Relaxed structures from a DFT study of these cases:
- bis(ethylcyclopentadienyl)ruthenium adsorbed on a full inhibitor layer of (dimethylamino)dimethyl(octyl)silane (bound by SiMe2(nOct)(NMe2) → SiC12H28N* + ½ H2; 1.3 per nm²) on bare Cu(111)
- the reaction Ru(EtCp)2 → C14H17Ru* + H* (by C-H scission; Ru(EtCp)2 = bis(ethylcyclopentadienyl)ruthenium) at a full inhibitor layer of (dimethylamino)dimethyl(octyl)silane (bound by SiMe2(nOct)(NMe2) → SiC12H28N* + ½ H2; 1.3 per nm²) on bare Cu(111)
- the reaction Ru(EtCp)2 → Ru(EtCp)* + EtCp* (Ru(EtCp)2 = bis(ethylcyclopentadienyl)ruthenium) at a full inhibitor layer of (dimethylamino)dimethyl(octyl)silane (bound by SiMe2(nOct)(NMe2) → SiC12H28N* + ½ H2; 1.3 per nm²) on bare Cu(111)
- bis(ethylcyclopentadienyl)ruthenium adsorbed on a full inhibitor layer of (dimethylamino)dimethyl(octyl)silane (bound by SiMe2(nOct)(NMe2) → SiC12H28N* + ½ H2; 1.3 per nm²), less one molecule per cell, on bare Cu(111)
- the reaction Ru(EtCp)2 → C14H17Ru* + H* (by C-H scission; Ru(EtCp)2 = bis(ethylcyclopentadienyl)ruthenium) at a full inhibitor layer of (dimethylamino)dimethyl(octyl)silane (bound by SiMe2(nOct)(NMe2) → SiC12H28N* + ½ H2; 1.3 per nm²), less one molecule per cell, on bare Cu(111)

They can include metastable forms and reference structures, such as a clean host or a free molecule. Learned potentials proposed many of the starting structures, and made any amorphous part.

A slab (C26Cu108H46NRuSi), relaxed in r2SCAN+rVV10 with the first 54 atoms held:
183
Lattice="13.0813 0 0 -6.5407 11.3288 0 0 0 27.5" pbc="T T F"
Cu 2.907 0 6
Cu 7.267 0 6
Cu 11.628 0 6
Cu 0.727 1.259 6
Cu 5.087 1.259 6
Cu 9.448 1.259 6
Cu -1.454 2.518 6
Cu 2.907 2.518 6
Cu 7.267 2.518 6
Cu 0.727 3.776 6
Cu 5.087 3.776 6
Cu 9.448 3.776 6
Cu -1.454 5.035 6
Cu 2.907 5.035 6
Cu 7.267 5.035 6
Cu -3.634 6.294 6
Cu 0.727 6.294 6
Cu 5.087 6.294 6
Cu -1.454 7.553 6
Cu 2.907 7.553 6
Cu 7.267 7.553 6
Cu -3.634 8.811 6
Cu 0.727 8.811 6
Cu 5.087 8.811 6
Cu -5.814 10.07 6
Cu -1.453 10.07 6
Cu 2.907 10.07 6
Cu 1.454 0 8.055
Cu 5.814 0 8.055
Cu 10.174 0 8.055
Cu -0.727 1.259 8.055
Cu 3.634 1.259 8.055
Cu 7.994 1.259 8.055
Cu 1.454 2.518 8.055
Cu 5.814 2.518 8.055
Cu 10.174 2.518 8.055
Cu -0.727 3.776 8.055
Cu 3.634 3.776 8.055
Cu 7.994 3.776 8.055
Cu -2.907 5.035 8.055
Cu 1.454 5.035 8.055
Cu 5.814 5.035 8.055
Cu -0.727 6.294 8.055
Cu 3.634 6.294 8.055
Cu 7.994 6.294 8.055
Cu -2.907 7.553 8.055
Cu 1.454 7.553 8.055
Cu 5.814 7.553 8.055
Cu -5.087 8.811 8.055
Cu -0.727 8.811 8.055
Cu 3.634 8.811 8.055
Cu -2.907 10.07 8.055
Cu 1.454 10.07 8.055
Cu 5.814 10.07 8.055
Cu 6.534 1.238 10.103
Cu 10.9 1.248 10.079
Cu 2.169 1.257 10.073
Cu -0.009 2.506 10.086
Cu 4.366 2.515 10.116
Cu 8.699 2.504 10.097
Cu 2.181 3.792 10.131
Cu 6.53 3.757 10.109
Cu 10.89 3.766 10.088
Cu -0.015 5.027 10.088
Cu 4.332 5.017 10.149
Cu 8.695 5.021 10.113
Cu -2.189 6.285 10.087
Cu 2.182 6.26 10.134
Cu 6.523 6.27 10.098
Cu -0.004 7.548 10.09
Cu 4.369 7.503 10.128
Cu 8.716 7.531 10.079
Cu -2.169 8.825 10.13
Cu 2.171 8.793 10.082
Cu 6.534 8.795 10.081
Cu -4.364 10.058 10.08
Cu -0.016 10.059 10.126
Cu 4.351 10.054 10.077
Cu -2.179 11.314 10.117
Cu 2.159 11.309 10.093
Cu 6.533 11.315 10.089
Cu 2.854 0 12.08
Cu 0.699 1.248 12.127
Cu 9.476 1.236 12.073
Cu 7.263 2.446 12.148
Cu 2.877 2.496 12.091
Cu 11.606 2.502 12.132
Cu 0.673 3.754 12.109
Cu 9.439 3.755 12.127
Cu -1.479 5.015 12.136
Cu 0.675 6.286 12.115
Cu 9.443 6.277 12.127
Cu -1.464 7.53 12.121
Cu 2.898 7.549 12.109
Cu 7.273 7.56 12.101
Cu -3.658 8.789 12.089
Cu 0.728 8.782 12.144
Cu 5.084 8.79 12.099
Cu 2.913 10.037 12.099
Cu 7.252 10.053 12.116
Cu 5.078 11.303 12.115
Cu 5.075 1.263 12.176
Cu 5.08 3.749 12.165
Cu 7.28 5.021 12.167
Cu 5.107 6.242 12.24
Cu 0.738 11.281 12.181
Cu -1.427 10.089 12.287
Cu 2.837 5.038 12.353
H -2.626 9.867 13.783
C 5.685 5.042 13.927
H 5.592 3.946 14.108
H 9.138 0.545 14.217
H 6.695 5.284 14.301
Ru 6.097 0.397 14.447
H 3.872 8.044 14.413
H 0.263 0.865 14.467
H 3.4 1.006 14.536
H 7.823 2.891 14.46
H 1.825 3.212 14.552
N 2.845 5.065 14.602
H 6.408 7.986 14.645
H 5.173 10.114 14.594
H 0.764 5.384 14.744
H -3.786 7.662 14.703
C -2.184 10.314 14.7
C 8.27 0.732 14.842
H 3.579 3.082 14.755
H 1.735 6.861 14.784
H -1.239 7.754 14.891
C 7.586 1.97 14.981
H -0.713 3.123 14.978
C 2.697 3.663 15.036
Si 4.438 5.729 15.124
C 1.693 5.824 15.121
H 1.36 9.1 15.137
H -5.378 10.09 15.108
C 3.877 0.267 15.167
H -3.077 6.174 15.327
C 4.369 7.585 15.281
C -3.234 7.233 15.546
C 5.737 8.25 15.478
C 5.617 9.767 15.542
C 0.291 0.674 15.555
H 11.243 0.991 15.701
C -1.898 7.966 15.745
C -2.13 9.434 15.845
C 6.932 10.495 15.779
C 1.182 11.116 15.773
H 1.206 1.153 15.918
H 10.093 3.281 15.937
H 2.779 9.761 15.903
C 6.594 1.797 15.994
C -0.866 2.869 16.038
C 1.689 9.725 15.977
H 2.56 3.593 16.124
H 3.734 7.808 16.147
C 12.161 1.354 16.179
H 1.659 5.799 16.221
H 5.915 2.556 16.346
H 4.901 10.037 16.327
H -3.862 7.325 16.436
H 6.22 7.875 16.389
C 6.714 0.47 16.514
C 10.959 3.559 16.545
H -2.026 4.645 16.51
C 3.665 0.14 16.56
H 0.013 3.25 16.574
H -1.403 7.575 16.641
H -5.796 10.29 16.798
C 4.76 5.13 16.879
H 4.73 4.047 16.998
C -2.553 10.16 16.959
H 3.315 0.928 17.216
H 12.08 1.087 17.242
H 5.745 5.471 17.209
H 6.109 0.041 17.296
C 1.272 9.106 17.302
H 1.667 8.093 17.397
H 0.185 9.051 17.384
H 10.743 3.274 17.579
H 4.023 5.555 17.567
H -2.598 9.782 17.974
H 1.644 9.694 18.144

A slab (C26Cu108H46NRuSi), relaxed in r2SCAN+rVV10 with the first 54 atoms held:
183
Lattice="13.0813 0 0 -6.5407 11.3288 0 0 0 27.5" pbc="T T F"
Cu 2.907 0 6
Cu 7.267 0 6
Cu 11.628 0 6
Cu 0.727 1.259 6
Cu 5.087 1.259 6
Cu 9.448 1.259 6
Cu -1.454 2.518 6
Cu 2.907 2.518 6
Cu 7.267 2.518 6
Cu 0.727 3.776 6
Cu 5.087 3.776 6
Cu 9.448 3.776 6
Cu -1.454 5.035 6
Cu 2.907 5.035 6
Cu 7.267 5.035 6
Cu -3.634 6.294 6
Cu 0.727 6.294 6
Cu 5.087 6.294 6
Cu -1.454 7.553 6
Cu 2.907 7.553 6
Cu 7.267 7.553 6
Cu -3.634 8.811 6
Cu 0.727 8.811 6
Cu 5.087 8.811 6
Cu -5.814 10.07 6
Cu -1.453 10.07 6
Cu 2.907 10.07 6
Cu 1.454 0 8.055
Cu 5.814 0 8.055
Cu 10.174 0 8.055
Cu -0.727 1.259 8.055
Cu 3.634 1.259 8.055
Cu 7.994 1.259 8.055
Cu 1.454 2.518 8.055
Cu 5.814 2.518 8.055
Cu 10.174 2.518 8.055
Cu -0.727 3.776 8.055
Cu 3.634 3.776 8.055
Cu 7.994 3.776 8.055
Cu -2.907 5.035 8.055
Cu 1.454 5.035 8.055
Cu 5.814 5.035 8.055
Cu -0.727 6.294 8.055
Cu 3.634 6.294 8.055
Cu 7.994 6.294 8.055
Cu -2.907 7.553 8.055
Cu 1.454 7.553 8.055
Cu 5.814 7.553 8.055
Cu -5.087 8.811 8.055
Cu -0.727 8.811 8.055
Cu 3.634 8.811 8.055
Cu -2.907 10.07 8.055
Cu 1.454 10.07 8.055
Cu 5.814 10.07 8.055
Cu 2.179 1.246 10.087
Cu 6.531 1.236 10.119
Cu 10.902 1.246 10.085
Cu -0.002 2.502 10.083
Cu 4.371 2.512 10.121
Cu 8.712 2.506 10.087
Cu 2.186 3.789 10.13
Cu 6.526 3.775 10.087
Cu 10.893 3.764 10.093
Cu -0.014 5.024 10.088
Cu 4.33 5.024 10.147
Cu 8.693 5.022 10.118
Cu -2.191 6.279 10.087
Cu 2.181 6.263 10.135
Cu 6.521 6.279 10.1
Cu -0.006 7.548 10.092
Cu 4.365 7.512 10.129
Cu 8.71 7.53 10.081
Cu -2.181 8.797 10.084
Cu 2.165 8.798 10.093
Cu 6.533 8.798 10.085
Cu -4.358 10.062 10.093
Cu -0.001 10.068 10.124
Cu 4.35 10.058 10.079
Cu -2.182 11.317 10.095
Cu 2.149 11.318 10.12
Cu 6.535 11.313 10.089
Cu 0.722 1.237 12.122
Cu 9.48 1.258 12.095
Cu 2.886 2.495 12.097
Cu 7.278 2.501 12.083
Cu 11.623 2.5 12.129
Cu 5.087 3.746 12.149
Cu 0.683 3.752 12.101
Cu 9.444 3.764 12.135
Cu -1.472 5.019 12.134
Cu 0.679 6.288 12.114
Cu 9.444 6.28 12.137
Cu -1.474 7.517 12.125
Cu 2.89 7.557 12.111
Cu 7.276 7.569 12.112
Cu -3.654 8.776 12.091
Cu 5.09 8.8 12.107
Cu -1.478 10.009 12.132
Cu 2.918 10.042 12.1
Cu 7.268 10.061 12.125
Cu -3.628 11.314 12.129
Cu 5.089 11.308 12.119
Cu 5.07 1.243 12.205
Cu 7.275 5.039 12.173
Cu 5.101 6.259 12.234
Cu 0.708 8.792 12.164
Cu 0.693 11.304 12.272
Cu 2.84 5.036 12.351
H 8.384 0.452 13.698
C 5.677 5.083 13.898
H 5.575 3.985 14.077
H 6.684 5.306 14.294
Ru -0.959 11.128 14.32
H 3.814 8.004 14.408
H -3.286 9.211 14.385
C 7.714 0.313 14.602
H 2.69 0.505 14.624
H 0.28 0.794 14.624
H -0.699 3.037 14.568
H 1.791 3.19 14.58
N 2.839 5.025 14.596
H 5.183 10.11 14.555
H 3.548 3.024 14.684
H 0.754 5.322 14.737
H 1.707 6.809 14.762
H 6.343 8.02 14.909
H 7.247 2.502 14.965
C 2.695 3.619 15.024
H -0.979 7.756 14.982
C -2.724 9.936 14.962
H 9.938 3.331 15.135
Si 4.422 5.717 15.121
C 1.678 5.776 15.11
C -3.029 11.314 15.097
H 2.092 9.691 15.249
C 4.254 7.568 15.319
H 11.045 1.079 15.382
C 7.592 1.558 15.371
H -2.204 4.809 15.353
C 1.8 10.695 15.527
C -1.062 2.978 15.609
C 5.564 8.301 15.635
C 5.392 9.816 15.597
C 0.071 0.731 15.707
C 10.739 3.789 15.724
H -5.564 10.114 15.726
C -1.571 9.634 15.766
C -0.969 8.281 15.945
C 4.462 0.553 16.01
C 11.867 1.506 15.971
H 2.612 3.538 16.117
H 3.531 7.763 16.123
C 6.603 10.586 16.109
H 0.908 1.236 16.208
H -0.272 3.427 16.226
H 1.645 5.765 16.211
H 0.079 8.394 16.237
H 4.499 10.1 16.163
H 4.497 1.582 16.334
C -1.214 10.839 16.449
H 5.937 7.994 16.62
C 8.044 1.344 16.651
H -2.767 7.317 16.695
C 1.977 11.313 16.735
H 10.396 3.848 16.761
H 5.073 3.947 16.773
C 4.849 5.015 16.812
H 11.568 1.405 17.024
C -1.726 7.461 16.993
H -1.273 6.475 17.111
H -0.379 10.95 17.121
H 5.743 5.517 17.192
H 6.65 10.498 17.202
H 7.858 3.326 17.386
H 4.052 5.172 17.544
H 2.402 10.864 17.626
C 8.029 2.32 17.781
H -1.717 7.963 17.962
H 9.014 2.337 18.262
H 5.967 2.019 18.403
C 6.969 1.997 18.838
H 7.124 1 19.256
H 6.997 2.716 19.66

A slab (C12Cu108H28NSi), relaxed in r2SCAN+rVV10 with the first 54 atoms held:
150
Lattice="13.0813 0 0 -6.5407 11.3288 0 0 0 25" pbc="T T F"
Cu 2.907 0 6
Cu 7.267 0 6
Cu 11.628 0 6
Cu 0.727 1.259 6
Cu 5.087 1.259 6
Cu 9.448 1.259 6
Cu -1.454 2.518 6
Cu 2.907 2.518 6
Cu 7.267 2.518 6
Cu 0.727 3.776 6
Cu 5.087 3.776 6
Cu 9.448 3.776 6
Cu -1.454 5.035 6
Cu 2.907 5.035 6
Cu 7.267 5.035 6
Cu -3.634 6.294 6
Cu 0.727 6.294 6
Cu 5.087 6.294 6
Cu -1.454 7.553 6
Cu 2.907 7.553 6
Cu 7.267 7.553 6
Cu -3.634 8.811 6
Cu 0.727 8.811 6
Cu 5.087 8.811 6
Cu -5.814 10.07 6
Cu -1.453 10.07 6
Cu 2.907 10.07 6
Cu 1.454 0 8.056
Cu 5.814 0 8.056
Cu 10.174 0 8.056
Cu -0.727 1.259 8.056
Cu 3.634 1.259 8.056
Cu 7.994 1.259 8.056
Cu 1.454 2.518 8.056
Cu 5.814 2.518 8.056
Cu 10.174 2.518 8.056
Cu -0.727 3.776 8.056
Cu 3.634 3.776 8.056
Cu 7.994 3.776 8.056
Cu -2.907 5.035 8.056
Cu 1.454 5.035 8.056
Cu 5.814 5.035 8.056
Cu -0.727 6.294 8.056
Cu 3.634 6.294 8.056
Cu 7.994 6.294 8.056
Cu -2.907 7.553 8.056
Cu 1.454 7.553 8.056
Cu 5.814 7.553 8.056
Cu -5.087 8.811 8.056
Cu -0.727 8.811 8.056
Cu 3.634 8.811 8.056
Cu -2.907 10.07 8.056
Cu 1.454 10.07 8.056
Cu 5.814 10.07 8.056
Cu 2.172 1.245 10.086
Cu 6.534 1.245 10.089
Cu 10.892 1.246 10.096
Cu -0.006 2.5 10.086
Cu 4.367 2.521 10.113
Cu 8.719 2.507 10.09
Cu 2.186 3.784 10.134
Cu 6.535 3.771 10.095
Cu 10.894 3.766 10.093
Cu -0.012 5.024 10.087
Cu 4.333 5.023 10.146
Cu 8.696 5.025 10.122
Cu -2.187 6.285 10.091
Cu 2.183 6.26 10.134
Cu 6.526 6.279 10.102
Cu -0.006 7.545 10.088
Cu 4.367 7.511 10.127
Cu 8.716 7.54 10.094
Cu -2.187 8.8 10.098
Cu 2.173 8.798 10.085
Cu 6.534 8.799 10.088
Cu -4.365 10.057 10.096
Cu -0.009 10.062 10.096
Cu 4.347 10.056 10.086
Cu -2.189 11.315 10.091
Cu 2.171 11.318 10.096
Cu 6.531 11.312 10.095
Cu 0.714 1.236 12.125
Cu 5.083 1.226 12.122
Cu 9.444 1.235 12.14
Cu 2.894 2.476 12.104
Cu 7.286 2.467 12.104
Cu 11.608 2.496 12.129
Cu 0.678 3.748 12.099
Cu 9.439 3.756 12.136
Cu -1.476 5.022 12.129
Cu 0.676 6.292 12.11
Cu 9.446 6.286 12.136
Cu -1.471 7.543 12.138
Cu 2.89 7.558 12.104
Cu 7.279 7.572 12.114
Cu -3.637 8.801 12.143
Cu 0.713 8.798 12.127
Cu 5.084 8.8 12.103
Cu -1.462 10.054 12.137
Cu 2.892 10.058 12.128
Cu 7.263 10.059 12.132
Cu -3.641 11.305 12.134
Cu 0.717 11.303 12.131
Cu 5.074 11.308 12.125
Cu 5.094 3.738 12.152
Cu 7.277 5.032 12.176
Cu 5.102 6.256 12.229
Cu 2.839 5.028 12.345
C 5.667 5.093 13.895
H 5.582 3.995 14.077
H 6.665 5.332 14.299
H 3.772 8.01 14.367
H 5.147 10.114 14.512
H 0.263 0.8 14.578
H -0.756 3.052 14.563
H 1.778 3.173 14.565
N 2.819 5.014 14.568
H 3.532 3.012 14.696
H 0.732 5.302 14.703
H 1.677 6.796 14.734
H 6.304 8.021 14.869
C 2.676 3.612 15.012
H 9.886 3.29 15.126
Si 4.392 5.723 15.104
C 1.652 5.762 15.078
C 4.213 7.576 15.279
H 11.033 1.061 15.358
H -2.299 4.778 15.423
C -1.11 2.968 15.604
C 5.525 8.305 15.592
C 5.364 9.82 15.553
H -5.589 10.105 15.644
C 0.059 0.727 15.66
C 10.669 3.74 15.745
C 11.853 1.489 15.948
C 6.589 10.578 16.048
H 2.58 3.548 16.104
H 3.49 7.776 16.079
H 4.477 10.107 16.129
H 0.9 1.225 16.157
H -0.329 3.427 16.223
H 1.616 5.746 16.177
H 5.897 7.999 16.577
H 10.317 3.742 16.78
H 5.006 3.974 16.79
C 4.8 5.046 16.804
H 11.568 1.373 17.002
H 6.653 10.48 17.139
H 5.697 5.544 17.182
H 3.998 5.23 17.524

A slab (C26Cu108H46NRuSi), relaxed in r2SCAN+rVV10 with the first 54 atoms held:
183
Lattice="13.0813 0 0 -6.5407 11.3288 0 0 0 27.5" pbc="T T F"
Cu 2.907 0 6
Cu 7.267 0 6
Cu 11.628 0 6
Cu 0.727 1.259 6
Cu 5.087 1.259 6
Cu 9.448 1.259 6
Cu -1.454 2.518 6
Cu 2.907 2.518 6
Cu 7.267 2.518 6
Cu 0.727 3.776 6
Cu 5.087 3.776 6
Cu 9.448 3.776 6
Cu -1.454 5.035 6
Cu 2.907 5.035 6
Cu 7.267 5.035 6
Cu -3.634 6.294 6
Cu 0.727 6.294 6
Cu 5.087 6.294 6
Cu -1.454 7.553 6
Cu 2.907 7.553 6
Cu 7.267 7.553 6
Cu -3.634 8.811 6
Cu 0.727 8.811 6
Cu 5.087 8.811 6
Cu -5.814 10.07 6
Cu -1.453 10.07 6
Cu 2.907 10.07 6
Cu 1.454 0 8.055
Cu 5.814 0 8.055
Cu 10.174 0 8.055
Cu -0.727 1.259 8.055
Cu 3.634 1.259 8.055
Cu 7.994 1.259 8.055
Cu 1.454 2.518 8.055
Cu 5.814 2.518 8.055
Cu 10.174 2.518 8.055
Cu -0.727 3.776 8.055
Cu 3.634 3.776 8.055
Cu 7.994 3.776 8.055
Cu -2.907 5.035 8.055
Cu 1.454 5.035 8.055
Cu 5.814 5.035 8.055
Cu -0.727 6.294 8.055
Cu 3.634 6.294 8.055
Cu 7.994 6.294 8.055
Cu -2.907 7.553 8.055
Cu 1.454 7.553 8.055
Cu 5.814 7.553 8.055
Cu -5.087 8.811 8.055
Cu -0.727 8.811 8.055
Cu 3.634 8.811 8.055
Cu -2.907 10.07 8.055
Cu 1.454 10.07 8.055
Cu 5.814 10.07 8.055
Cu 6.522 1.239 10.099
Cu 2.166 1.25 10.068
Cu 10.897 1.253 10.088
Cu -0.008 2.515 10.084
Cu 4.357 2.476 10.104
Cu 8.701 2.505 10.106
Cu 2.186 3.798 10.122
Cu 6.537 3.775 10.081
Cu 10.891 3.771 10.088
Cu -0.009 5.029 10.088
Cu 8.692 5.02 10.119
Cu -2.183 6.291 10.083
Cu 2.191 6.264 10.129
Cu 6.529 6.275 10.091
Cu -0.003 7.544 10.084
Cu 4.369 7.511 10.119
Cu 8.718 7.539 10.093
Cu 2.173 8.799 10.082
Cu 6.529 8.792 10.081
Cu -4.364 10.05 10.081
Cu -0.034 10.055 10.129
Cu 4.35 10.059 10.081
Cu 2.168 11.32 10.087
Cu 6.528 11.317 10.088
Cu 4.347 5.015 10.167
Cu -2.175 8.834 10.151
Cu -2.167 11.321 10.151
Cu 9.452 1.247 12.123
Cu 0.676 1.255 12.114
Cu 2.846 2.504 12.07
Cu 7.282 2.484 12.142
Cu 11.603 2.513 12.129
Cu 5.082 3.683 12.109
Cu 0.686 3.768 12.113
Cu 9.438 3.765 12.135
Cu -1.468 5.028 12.127
Cu -3.621 6.278 12.102
Cu 0.703 6.279 12.111
Cu -1.449 7.551 12.119
Cu 2.903 7.557 12.102
Cu 7.273 7.572 12.105
Cu -3.659 8.795 12.143
Cu 0.724 8.775 12.12
Cu 5.081 8.814 12.095
Cu 2.91 10.051 12.113
Cu 7.236 10.058 12.116
Cu -3.711 11.321 12.057
Cu 0.766 11.276 12.098
Cu 5.065 11.321 12.126
Cu 7.266 5.05 12.187
Cu 5.136 6.272 12.231
Cu 5.083 1.185 12.342
Cu 2.909 5.037 12.345
Cu -1.495 10.071 12.433
H 5.857 2.528 13.103
C 6.031 5.687 14.004
C -1.758 11.288 14.065
H 2.516 0.192 14.169
H 6.369 4.661 14.227
H 1.005 10.829 14.199
H 6.811 6.348 14.408
H -3.74 7.4 14.379
H 3.67 8.202 14.415
H 2.332 3.095 14.541
H 0.175 1.165 14.564
N 3.104 5.066 14.556
H -1.063 7.145 14.626
H 4.932 10.441 14.558
C 3.475 0.165 14.682
H 4.093 3.186 14.703
H 1.742 6.68 14.727
H 7.597 1.971 14.796
H -0.849 3.519 14.778
H 1.004 5.074 14.778
H 6.198 8.41 14.811
C 3.154 3.657 15.002
H 9.793 3.674 15.14
C 1.869 5.662 15.101
Si 4.57 5.979 15.115
H 10.97 1.409 15.219
C -3.152 7.69 15.242
C 0.663 11.197 15.183
C -0.826 11.307 15.19
C 4.174 7.807 15.311
C -1.733 7.554 15.374
H 8.968 1.09 15.468
C 7.884 1.193 15.51
H -5.724 10.415 15.514
C -0.046 1.053 15.639
C 5.441 8.63 15.579
Ru -2.262 9.69 15.589
C 5.228 10.139 15.575
C -1.256 3.286 15.774
C 11.728 1.775 15.921
C 10.479 3.977 15.938
H -2.51 5.064 15.896
H 0.983 10.433 15.9
C 6.491 10.893 15.991
C 3.606 0.36 16.085
H 3.051 3.579 16.093
H 3.466 7.938 16.14
H 0.775 1.555 16.167
H 1.884 5.675 16.2
H 4.387 10.404 16.227
C 4.991 0.242 16.393
H 7.613 1.538 16.512
H -0.533 3.677 16.501
H 0.762 7.975 16.476
C -3.657 8.241 16.451
H 5.881 8.327 16.538
C -1.35 8.02 16.667
H -4.691 8.472 16.659
H 2.802 0.543 16.782
H 5.334 4.303 16.816
C 4.986 5.338 16.834
H 11.363 1.529 16.928
H 10.016 3.712 16.894
H 6.633 10.767 17.073
H 5.792 5.945 17.254
C 0.014 7.971 17.273
C -2.549 8.449 17.328
H 5.43 0.322 17.378
H 4.136 5.4 17.52
H -0.014 5.821 17.585
H 0.185 8.872 17.87
C 0.184 6.731 18.155
H -2.598 8.862 18.326
H 1.195 6.671 18.562
H -0.518 6.754 18.991

A slab (C26Cu108H46NRuSi), relaxed in r2SCAN+rVV10 with the first 54 atoms held:
183
Lattice="13.0813 0 0 -6.5407 11.3288 0 0 0 27.5" pbc="T T F"
Cu 2.907 0 6
Cu 7.267 0 6
Cu 11.628 0 6
Cu 0.727 1.259 6
Cu 5.087 1.259 6
Cu 9.448 1.259 6
Cu -1.454 2.518 6
Cu 2.907 2.518 6
Cu 7.267 2.518 6
Cu 0.727 3.776 6
Cu 5.087 3.776 6
Cu 9.448 3.776 6
Cu -1.454 5.035 6
Cu 2.907 5.035 6
Cu 7.267 5.035 6
Cu -3.634 6.294 6
Cu 0.727 6.294 6
Cu 5.087 6.294 6
Cu -1.454 7.553 6
Cu 2.907 7.553 6
Cu 7.267 7.553 6
Cu -3.634 8.811 6
Cu 0.727 8.811 6
Cu 5.087 8.811 6
Cu -5.814 10.07 6
Cu -1.453 10.07 6
Cu 2.907 10.07 6
Cu 1.454 0 8.055
Cu 5.814 0 8.055
Cu 10.174 0 8.055
Cu -0.727 1.259 8.055
Cu 3.634 1.259 8.055
Cu 7.994 1.259 8.055
Cu 1.454 2.518 8.055
Cu 5.814 2.518 8.055
Cu 10.174 2.518 8.055
Cu -0.727 3.776 8.055
Cu 3.634 3.776 8.055
Cu 7.994 3.776 8.055
Cu -2.907 5.035 8.055
Cu 1.454 5.035 8.055
Cu 5.814 5.035 8.055
Cu -0.727 6.294 8.055
Cu 3.634 6.294 8.055
Cu 7.994 6.294 8.055
Cu -2.907 7.553 8.055
Cu 1.454 7.553 8.055
Cu 5.814 7.553 8.055
Cu -5.087 8.811 8.055
Cu -0.727 8.811 8.055
Cu 3.634 8.811 8.055
Cu -2.907 10.07 8.055
Cu 1.454 10.07 8.055
Cu 5.814 10.07 8.055
Cu 6.523 1.24 10.098
Cu 2.167 1.25 10.068
Cu 10.899 1.253 10.088
Cu -0.008 2.515 10.083
Cu 4.357 2.478 10.102
Cu 8.702 2.506 10.105
Cu 2.187 3.799 10.12
Cu 6.537 3.776 10.08
Cu 10.892 3.772 10.088
Cu -0.009 5.031 10.088
Cu 8.693 5.021 10.121
Cu -2.184 6.291 10.083
Cu 2.191 6.265 10.131
Cu 6.529 6.275 10.092
Cu -0.002 7.545 10.083
Cu 4.369 7.511 10.121
Cu 8.717 7.538 10.09
Cu -2.173 8.834 10.148
Cu 2.174 8.8 10.082
Cu 6.529 8.792 10.081
Cu -4.365 10.052 10.08
Cu -0.033 10.056 10.13
Cu 4.351 10.058 10.081
Cu -2.168 11.32 10.148
Cu 2.17 11.32 10.087
Cu 6.528 11.317 10.088
Cu 4.348 5.015 10.168
Cu 9.455 1.249 12.124
Cu 0.676 1.255 12.112
Cu 2.844 2.506 12.068
Cu 7.285 2.487 12.14
Cu 11.604 2.515 12.127
Cu 5.084 3.683 12.11
Cu 0.686 3.771 12.109
Cu 9.438 3.766 12.135
Cu -1.468 5.032 12.126
Cu -3.62 6.282 12.107
Cu 0.703 6.282 12.113
Cu -1.449 7.551 12.118
Cu 2.904 7.557 12.106
Cu 7.275 7.572 12.106
Cu -3.659 8.794 12.13
Cu 0.724 8.776 12.121
Cu 5.082 8.814 12.099
Cu 2.914 10.048 12.115
Cu 7.237 10.059 12.117
Cu -3.71 11.321 12.06
Cu 0.77 11.277 12.095
Cu 5.066 11.32 12.126
Cu 7.266 5.052 12.188
Cu 5.136 6.272 12.233
Cu 5.074 1.19 12.32
Cu 2.909 5.037 12.344
Cu -1.495 10.073 12.432
H 5.867 2.52 13.104
C 6.035 5.672 14.001
C -1.765 11.298 14.047
H 2.508 0.135 14.198
H 6.385 4.65 14.22
H 7.551 0.917 14.431
H 6.807 6.341 14.406
H -3.694 7.531 14.438
H 0.972 10.492 14.415
H -0.005 1.152 14.528
H 2.316 3.086 14.521
H 3.667 8.176 14.46
N 3.1 5.053 14.553
C 3.479 0.17 14.688
H 4.076 3.165 14.694
H -1.065 3.408 14.673
H 1.746 6.673 14.737
H -1.029 7.202 14.701
H 4.834 10.417 14.652
H 1 5.07 14.778
H 6.186 8.414 14.778
C 7.226 0.039 15.017
C 3.138 3.64 14.99
C 5.74 0.089 15.138
C 1.869 5.652 15.103
Si 4.575 5.948 15.119
H 9.581 3.496 15.177
C -3.105 7.799 15.307
C 4.19 7.773 15.341
H 10.813 1.312 15.375
C -1.691 7.626 15.447
H -5.755 10.452 15.463
C -0.149 1.052 15.618
C 5.461 8.599 15.585
C 5.213 10.101 15.636
C -1.418 3.246 15.704
H -2.716 4.993 15.681
Ru -2.19 9.772 15.651
C 10.31 3.92 15.877
C 11.624 1.747 15.973
C 6.469 10.898 15.984
C 3.646 0.447 16.072
H 0.689 1.591 16.079
H 3.029 3.557 16.08
H 2.516 11.288 16.143
H 1.887 5.658 16.202
H 3.502 7.898 16.187
C 7.987 0.03 16.333
C 5.043 0.393 16.346
H -0.67 3.714 16.357
H 4.418 10.319 16.356
H 5.945 8.272 16.515
C -3.603 8.359 16.517
H 0.814 7.992 16.608
C -1.305 8.077 16.744
H -4.632 8.613 16.722
H 2.857 0.644 16.783
H 5.32 4.233 16.79
C 4.993 5.275 16.825
H 7.813 0.947 16.9
H 9.923 3.779 16.891
H 11.365 1.565 17.025
H 1.151 10.509 16.952
H 6.674 10.787 17.057
H 5.814 5.858 17.249
H 5.499 0.541 17.314
C 0.039 7.94 17.378
C -2.494 8.537 17.4
H 4.148 5.342 17.518
H -0.063 5.773 17.504
H 0.212 8.778 18.059
C 0.144 6.625 18.155
H -2.537 8.944 18.4
H 1.141 6.497 18.584
H -0.583 6.6 18.968
